formula & space group & case & functional & remark & result \\
\hline
diamond cubic Si & Fd-3m & Nb on Si's site, net spin 0 μB at charge +1 and 1 μB at charge 0 & DFT (r2SCAN) & other motions may carry the capture; one vibration describes it poorly; such barriers missed their lab check, and real ones can be far lower & nonradiative electron capture barrier in the Marcus approximation, charge state +1 before capture 0.06 eV \\
dissociation of ZrF$_{2}$Cl into ZrFCl and F in the gas phase & - & - & B2GP-PLYP-D3(BJ)//ωB97X-D3(BJ) & not checked against measurements & bond dissociation energy (BDE) at 0 K 6.90 eV \\
vacancy-compensated Gd-doped ZrO$_{2}$ (monoclinic, P21/c) with 6.25% Gd on cation sites and 1.56% vacancies on O sites & - & coherent with the (111) plane of the polar phase at +1% biaxial strain, in its own most stable orientation, one SQS supercell (Zr$_{30}$Gd$_{2}$O$_{63}$) & DFT (r2SCAN) & not checked against measurements & ΔE vs. polar Pca21 film 33.9 meV per formula unit \\
gaseous OsBr2 & - & name: osmium dibromide & ωB97X-D3(BJ) & - & harm. freq. (mode 1/4, ascending) 48 1/cm; harm. freq. (mode 2/4, ascending) 48 1/cm; harm. freq. (mode 3/4, ascending) 251 1/cm; harm. freq. (mode 4/4, ascending) 307 1/cm \\
aqueous equilibrium [Sc(H2O)7]³⁺ ⇌ [Sc(OH)(H2O)5]²⁺ + H2O + H⁺ & - & - & PBE0-D3(BJ)/SMD//B3LYP-D4 with no outer waters and a literature proton hydration energy & the same calculation in ωB97M-V/SMD missed its lab check; the method's mean absolute error on like measurements is 4.1 log units & pKa (25 °C) -1.2 \\
beta-gallia & C2/m, monoclinic & substitutional Br impurity at the O site ($\mathrm{Br_{O}}$), 4i Wyckoff site, 3 Ga neighbours, mean distance 1.91 Å & DD-RSH-CAM & the carriers may be the host's own; a charge may not be stable; this method missed its lab check on levels & emission FWHM at room temperature for electron capture in charge state +2 0.66 eV \\
amorphous SiO$_{2}$ with 4.1 OH/nm² & - & reaction [C4H9O3P]H* + Ru(EtCp)(dmpd) → [C4H9O3P]Ru(EtCp)* + Hdmpd (Ru(EtCp)(dmpd) = (2,4-dimethylpentadienyl)(ethylcyclopentadienyl)ruthenium) at a full inhibitor layer of butylphosphonic acid (bound by BuPO3H2 + OH* → PC4H10O3* + H2O; 3.4 per nm²), less one molecule per cell,, 1.45 nm² surface unit cell & ωB97M-V//r2SCAN+rVV10 & not checked against measurements; from a constrained structure, not a true saddle; one patch of a glass that a learned potential made; the slab has a lower form & E$_{TS}$ relative to the separated reactants 0.07 eV; E$_{a}$ from the adsorbed state 1.14 eV \\
HCl on β-Si$_{3}$N$_{4}$(0001) (6.0 F/nm², 6.0 NH/nm²) & - & intact molecule, surface coverage 0.67 nm^-2 & r2SCAN+rVV10 & - & Bader charge on the adsorbate (net, positive for electron loss) 0.02 e; ΔE$_{vac}$ on adsorption 0.07 eV \\